When the reaction Mo(PhEt)2 → Mo(PhEt)* + PhEt (Mo(PhEt)2 = bis(ethylbenzene)molybdenum) on amorphous SiO2 with 4.1 OH per nm² (1.45 nm² cell) is calculated with ωB97M-V//r²SCAN+rVV10 (remark: r2SCAN+rVV10 missed its lab check on barriers; a lower path may exist; from a constrained structure, not a true saddle; one patch of a glass that a learned potential made; the slab has a lower form), the activation barrier relative to the adsorbed state is 2.76 eV and the ETS − E(separated reactants) is 1.41 eV. We ran RPBE//r²SCAN+rVV10 on the etch step (*Ge)2(*SiH)GeH + HCl(g) → (*Ge)2GeHCl + *SiH2 (HCl breaking the Ge-Si dimer bond) on Si0.5Ge0.5(100)-(2×1), with one H on each dimer atom (1.22 nm² cell) (remark: r2SCAN+rVV10 missed its lab check on barriers; one random arrangement of the alloy) and found that its Ea from the adsorbed state is 1.43 eV, its transition-state energy vs. reactants at infinite separation is 1.52 eV, its barrier height for the reverse reaction is 1.79 eV and its overall barrier (largest rise from any state to a later one) is 1.52 eV. We ran optB88-vdW//r²SCAN+rVV10 on the reaction C2H5O* + H* → EtOH at a full inhibitor layer of ethanol (bound by EtOH + OH* → C2H5O* + H2O; 5.9 per nm²) on non-crystalline HfO2 with 6.7 surface OH groups per square nanometer (1.19 nm² periodic slab model) (remark: r2SCAN+rVV10 missed its lab check on layers' densities and losses; one patch of a glass that a learned potential made) and found that its activation energy Ea is 0.50 eV, its reaction energy to the adsorbed products is 0.13 eV, its reaction energy to the separated products is 1.02 eV and its reaction energy for desorption of the gaseous product is 0.89 eV. When the reaction Mo(MeCp)(CO)2(NO) → C8H6MoNO3* + H* (by C-H scission; Mo(MeCp)(CO)2(NO) = dicarbonyl(methylcyclopentadienyl)(nitrosyl)molybdenum) on Cu2O(100) model of the Cu native oxide, with 5.6 bridging OH sites per nm² (1.43 nm² periodic slab model) is calculated with rev-vdW-DF2//r²SCAN+rVV10 (remark: r2SCAN+rVV10 missed its lab check on barriers; a lower path may exist), the activation barrier relative to the adsorbed state is 1.70 eV and the ETS − E(separated reactants) is 0.98 eV.